DFT-r2SCAN gives the (001) CuPdV3 surface [I4mm, No. 107] an adsorption energy of intact H2O (r²SCAN) of -0.47 eV. DFT-r2SCAN gives the (001) surface of NiMn2N2 [I4/mmm] an adsorption energy of intact H2O (r²SCAN) of -0.38 eV. DFT-r2SCAN gives the (110) AlAuNi2 surface [P4/mmm, No. 123] an adsorption energy of intact H2O (r²SCAN) of -0.57 eV. DFT-r2SCAN predicts that the (111) surface of Ni3Si [Pm-3m] has an adsorption energy of intact H2O (r²SCAN) of -0.45 eV. DFT-r2SCAN gives the (110) surface of NiSi [Pmmn] an adsorption energy of intact H2O (r²SCAN) of -0.19 eV. DFT-r2SCAN predicts that the (021) AsCu3S3Se surface [Cm, No. 8] has an adsorption energy of intact H2O (r²SCAN) of -0.38 eV. DFT-r2SCAN predicts that the (121) Ge4Li4Pr3 surface [Immm, No. 71] has an adsorption energy of intact H2O (r²SCAN) of -0.92 eV. DFT-r2SCAN gives the (100) Al3S3Se surface [I-43m, No. 217] an adsorption energy of intact H2O (r²SCAN) of -0.70 eV. DFT-r2SCAN gives the (101) InPdZn surface [Pnma, No. 62] an adsorption energy of intact H2O (r²SCAN) of -0.45 eV. DFT-r2SCAN gives the (111) surface of AuCu3-type UGe3 [Pm-3m] an adsorption energy of intact H2O (r²SCAN) of -0.76 eV. DFT-r2SCAN gives the (100) AlO3Y surface [Pnma, No. 62] an adsorption energy of intact H2O (r²SCAN) of -1.12 eV. DFT-r2SCAN predicts that the (010) In2Lu surface [Cmmm, No. 65] has an adsorption energy of intact H2O (r²SCAN) of -0.97 eV. DFT-r2SCAN predicts that the (010) B3FeTi surface [Cmcm, No. 63] has an adsorption energy of intact H2O (r²SCAN) of -0.64 eV. DFT-r2SCAN gives the (100) IrSb2Tm5 surface [Pbam, No. 55] an adsorption energy of intact H2O (r²SCAN) of -0.99 eV. DFT-r2SCAN gives the (001) surface of HfAu2 [I4/mmm] an adsorption energy of intact H2O (r²SCAN) of -0.25 eV. DFT-r2SCAN predicts that the (011) MnRu5Sc6 surface [Immm, No. 71] has an adsorption energy of intact H2O (r²SCAN) of -0.92 eV. DFT-r2SCAN gives the (111) NRh2Zr4 surface [Fd-3m, No. 227] an adsorption energy of intact H2O (r²SCAN) of -0.96 eV. DFT-r2SCAN gives the (221) C3Hf8N2 surface [C2/m, No. 12] an adsorption energy of intact H2O (r²SCAN) of -0.93 eV. DFT-r2SCAN predicts that the (01-1) Ga29Mn6 surface [P-1, No. 2] has an adsorption energy of intact H2O (r²SCAN) of -0.46 eV. DFT-r2SCAN gives the (111) BiIn2Pr surface [P4/mmm, No. 123] an adsorption energy of intact H2O (r²SCAN) of -0.72 eV. DFT-r2SCAN predicts that the (20-1) Na3Sb3Zn surface [C2/m, No. 12] has an adsorption energy of intact H2O (r²SCAN) of -0.62 eV. DFT-r2SCAN predicts that the (110) surface of UNi4Pt [F-43m] has an adsorption energy of intact H2O (r²SCAN) of -0.75 eV. DFT-r2SCAN predicts that the (12-1) MgNZr6 surface [P-1, No. 2] has an adsorption energy of intact H2O (r²SCAN) of -0.94 eV. DFT-r2SCAN predicts that the (110) LaNi4Pt surface [F-43m, No. 216] has an adsorption energy of intact H2O (r²SCAN) of -0.80 eV.